## GeIn<sub>2</sub>Li<sub>2</sub>S<sub>6</sub> (Cc), electron transport
r2SCAN + SOC results
Seebeck coefficient at 300 K (doping 1e+18 per cm³): -392 μV/K
Seebeck coefficient at 300 K (doping 1e+19 per cm³): -202 μV/K
Seebeck coefficient at 300 K (doping 1e+20 per cm³): -65 μV/K

## Cd<sub>2</sub>Mg<sub>2</sub>Se<sub>3</sub>Te (C2), free holes
HSE06 + SOC results
Seebeck coefficient at 300 K (doping 1e+18 per cm³): 522 μV/K
Seebeck coefficient at 300 K (doping 1e+19 per cm³): 330 μV/K
Seebeck coefficient at 300 K (doping 1e+20 per cm³): 164 μV/K
Seebeck coefficient at 300 K (doping 1e+21 per cm³): 58 μV/K